Simulation summary

We ran r2SCAN+rVV10 with HSE06 band edges on an Au atom occupying a B lattice site in hexagonal boron nitride and found that its most positive stable charge is 1 e and its lower end of the stable charge-state range is -2 e. We ran scalar-relativistic LDA on an isolated pair of neutral Pd and Re atoms (lowest electronic state found, relative to the separate atoms) (remark: not checked against measurements; lacks spin-orbit coupling, which matters here) and found that its pair potential V(r) at r = 1.8 Å is 1.323 eV, its pair potential V(r) at r = 2 Å is -2.172 eV and its pair potential V(r) at r = 2.2 Å is -3.219 eV. We ran rev-vdW-DF2 on an adlayer of AlCl on the Al-terminated (110) surface of Al3Ta (lateral cell area: 1.4 nm²) (remark: lies above a mixture of thinner and denser layers in rev-vdW-DF2) and found that its WF at 2.9 per nm² is 4.84 eV and its mean atoms-in-molecules (Bader) net charge per adsorbate at 2.9 per square nanometre is -0.29 e. When an F atom (bonded to Br; accepting 2 H bonds from O; one of 3 alike) of intact adsorbed BrF3 on hydroxyl-terminated α-Al2O3(0001) at a bridging OH coverage of 15.3 nm⁻² (surface coverage 0.73 nm⁻²) is calculated with r2SCAN ΔSCF on r2SCAN+rVV10 geometries (remark: not checked against measurements; less sure, as electrons probably drifted into a level that the hole pulls down), the F 1s core-level binding energy shift ΔEB referenced to F in the 1.83 Å F–Br bond of the free BrF3 molecule is -2.75 eV and the final-state (screening) part of the F 1s shift (relative to F bonded to Br in gaseous BrF3, 1.83 Å from its heavy neighbour) is -1.46 eV.